At the PBE level, SnO2 (P3_221) shows a bulk elastic modulus of 17 GPa. When SnO2 (rutile, P42/mnm) is measured, the bulk modulus is 218 GPa (K' assumed 7).